Computed values

Task: estimate the PET-MAD-S 1.6 (machine-learned potential) result for InAlNAs (No. 25).
Answer: lowest optical-branch frequency at the BZ center (negative for an imaginary mode) 101.3 cm⁻¹

Task: estimate the GGA-PBEsol result for fcc Au.
Answer: electronic density of states near the Fermi level (within about 0.2 eV) 0.284 states/eV per atom, average Fermi velocity 13.35 10⁵ m/s and melting temperature T_m 1078 K
In experiments on it, the melting point is 1063 °C (ccp).

Task: estimate the TPSS result for MgPbSn2O6 (No. 123).
Answer: theoretical lowest direct bandgap 2.959 eV

Task: estimate the DFT-LDA result for MgSn2CdO4 (No. 6).
Answer: formation energy -1.73 eV/atom

Q: What does GGA-PBEsol give for ordered Sn0.375Si0.625 (No. 35) (uniaxially strained by +1% along [100])?
A: The maximum first-shell Si–neighbour separation r_max is 2.593 angstrom and the mean transverse strain ε_trans is -0.230 %.

Task: estimate the PET-MAD-S 1.6 (machine-learned potential) result for Ga8P3As2Sb3 (P3m1).
Answer: elastic modulus C44 32.14 GPa, Voigt-Reuss-Hill Poisson ratio ν_VRH 0.245, H_V (empirical estimate) 5.735 GPa, polycrystalline longitudinal sound velocity 4.725 km/s, transverse acoustic velocity v_T in polycrystalline form 2.745 km/s and Debye characteristic temperature from elastic data 314.4 K

Task: estimate the r2SCAN meta-GGA result for HfAgGa2 (No. 123).
Answer: theoretical energy gap 0.00 eV

Q: What does GGA-PBEsol give for SbNbAs2I2 (No. 44)?
A: The volume per atom is 30.0 A^3/atom.

Task: estimate the SevenNet-0 (machine-learned potential) result for PbSiGe2 (P-4m2) (-1% uniaxial strain along [110]) (remark: doubtful: it relaxed to a cell whose proportions differ from the given one's by over 8%).
Answer: volume per atom 27.5 A^3/atom

Task: estimate the optB88-vdW result for W2V2SeTe7 (No. 6).
Answer: electronic density of states near the Fermi level (within about 0.4 eV) 0.514 states/eV per atom

Q: What does PET-OMAD-S (machine-learned potential) give for a two-dimensional crystal of SnSeTe (remark: without LO-TO splitting)?
A: The highest phonon wavenumber at q = 0 (without LO–TO splitting) is 215 cm⁻¹.

Task: estimate the PET-OMAD-S (machine-learned potential) result for Sn3GeO8 (Cmmm) (-1% uniaxial strain along [010]).
Answer: elastic strain energy 1.291 meV per atom and uniaxial stress (+ tensile, − compressive) -3.644 GPa

Q: What does r2SCAN meta-GGA give for Au5Pd3Sn8 (P-3m1) (+1.5% biaxial strain in the (0001) plane, other dimensions held)?
A: The avg. NN distance r_NN is 2.802 angstrom, the shortest Au–neighbor distance in the first coordination shell is 2.789 angstrom and the maximum first-shell Au–neighbour separation r_max is 2.901 angstrom.

Q: What does Tersoff (force field) give for wurtzite GaAs (P63mc) (+2% biaxial strain in the (10-10) plane, other dimensions held)?
A: The elastic strain energy is 9.342 meV per atom and the ⟨σ_∥⟩ (tension positive) is 3.146 GPa.

Q: What does GGA-PBEsol give for Ga2Al3PSb4 (No. 160) (biaxial ε_∥ = +2%, (0001) plane)?
A: The volume per atom is 27.9 A^3/atom.

Task: estimate the HSE06@PBE result for 4H-SiC (biaxial ε_∥ = -3.6%, (0001) plane).
Answer: theoretical lowest direct bandgap 4.233 eV
In the lab, unstrained SiC (3C, F-43m) shows a smallest direct gap of 6.0 eV (298 K).

Q: What does GGA-PBE give for beta′-AuZn (under biaxial strain of +2% in the (001) plane, other dimensions fixed)?
A: The lowest optical-branch frequency at the BZ center (negative for an imaginary mode) is 110.1 cm⁻¹.

Q: What does DFT-LDA give for MoV3Se8 (No. 12) (biaxial ε_∥ = -2.4%, (001) plane)?
A: The electronic density of states near the Fermi level (within about 0.4 eV) is 0.723 states/eV per atom, the spin polarization ratio near the Fermi energy is 2.27 % and the maximum site-projected spin moment is 0.747 μ_B.

Q: What does GGA-PBEsol give for Ti2AlO4 (No. 227)?
A: The volume per atom is 10.1 A^3/atom.

Task: estimate the SevenNet-l3i5 (machine-learned potential) result for GaVO4 (No. 65) (under an applied pressure of 5 GPa).
Answer: volume per atom 10.0 A^3/atom

Q: What does GGA-PBEsol give for GaGeInO4 (No. 160)?
A: The lowest optical-branch frequency at the BZ center (negative for an imaginary mode) is 49.29 cm⁻¹.

Q: What does PET-OMat-S (machine-learned potential) give for Sn6S3Se2Te (No. 10)?
A: The lowest optical-branch frequency at the BZ center (negative for an imaginary mode) is -93.10 cm⁻¹.

Task: estimate the vdW-DF-cx result for CsAu3Se2 (No. 164) (remark: doubtful: it relaxed to a cell whose proportions differ from the given one's by over 8%).
Answer: formation energy -0.36 eV/atom

Q: What does GGA-PBE give for CaTiO2Se (No. 156)?
A: The formation energy is -2.43 eV/atom.